Calculated properties

BaPbBr4 (P-1) by rVV10 => highest zone-centre vibration of the computed cell 139.2 cm⁻¹
TiB (P2₁/m) by SevenNet-l3i5 (machine-learned potential) => highest zone-centre vibration of the computed cell 613.8 cm⁻¹
PdGeS₄ (P1̄) by r2SCAN+D3(BJ) => highest zone-centre vibration of the computed cell 361.9 cm⁻¹
InGa₃Ge₄O₁₄ (R3̄m) by r2SCAN+D3(BJ) => highest zone-centre vibration of the computed cell 920.9 cm⁻¹
CaZnW₂O₈ (I4̄) by PET-OMAD-S (machine-learned potential) => highest zone-centre vibration of the computed cell 884.9 cm⁻¹
Sr₂Ti₂SnO₈ (C2/m) by DFT-PBEsol => highest zone-centre vibration of the computed cell 665.0 cm⁻¹
BaPb₄SnS₆ (C2/m) by hybrid DFT (HSE06) => highest zone-centre vibration of the computed cell 242.4 cm⁻¹, energy of mixing from Ba5SnS6 and Pb5SnS6 in the C2/m structure 3.722 meV/atom
zincblende GaSb (F4̄3m) by DFT (r2SCAN) => highest zone-centre vibration of the computed cell 223.9 cm⁻¹
CuSnSb (F4̄3m) by DFT (r2SCAN) (remark: doubtful) => highest zone-centre vibration of the computed cell 130.8 cm⁻¹
ZnPbBr₄ (P2/m) by DFT (LDA) => highest zone-centre vibration of the computed cell 182.5 cm⁻¹
NaAg2AuS2 (C2/m) by SevenNet-l3i5 (machine-learned potential) => highest zone-centre vibration of the computed cell 339.0 cm⁻¹
Lu2O2HF (R3m) by DFT-PBEsol => highest zone-centre vibration of the computed cell 1020 cm⁻¹, energy of mixing from LuOH and LuOF in the R-3m structure 14.74 meV/atom
Al₄S₄IClBr₂ (P1) by HSE06+D3 => highest zone-centre vibration of the computed cell 562.5 cm⁻¹, energy of mixing from Al2S2ClBr and Al2S2IBr in the Cm structure -2.591 meV/atom
La₆Al₃Ga₂Ge (C2) by PET-MAD-S 1.6 (machine-learned potential) => highest zone-centre vibration of the computed cell 244.2 cm⁻¹
Sr2As (I4/mmm) by DFT (r2SCAN) => highest zone-centre vibration of the computed cell 171.8 cm⁻¹
Mo4W (P-1) by PET-OMat-S (machine-learned potential) => highest zone-centre vibration of the computed cell 253.7 cm⁻¹
TaNbAgCl₁₂ (P1) by HSE06+D3(BJ) => highest zone-centre vibration of the computed cell 422.7 cm⁻¹, energy of mixing from Ta2AgCl12 and Nb2AgCl12 in the P-1 structure -0.117 meV/atom
Rb₃Bi₃Te₂SSe₃ (Cm) by DFT (r2SCAN) => highest zone-centre vibration of the computed cell 200.9 cm⁻¹
AgVO3 (R-3) by DFT-PBEsol => highest zone-centre vibration of the computed cell 768.0 cm⁻¹
In₂Ga₄N₄SbAs (C2) by PET-OMat-S (machine-learned potential) => highest zone-centre vibration of the computed cell 662.4 cm⁻¹
HgTiO₃ (R3̄) by DFT (r2SCAN) => highest zone-centre vibration of the computed cell 664.0 cm⁻¹
L12 NbCo₃ (Pm3̄m) by PET-OMat-S (machine-learned potential) => highest zone-centre vibration of the computed cell 259.4 cm⁻¹
SnGe3Te4 (Pm-3m) by DFT-PBEsol => highest zone-centre vibration of the computed cell 127.7 cm⁻¹
Ag₂TiInO₄ (C2/m), in the unit cell of Ag₂CrInO₄ by MACE-MPA-0 (machine-learned potential) => highest zone-centre vibration of the computed cell 588.3 cm⁻¹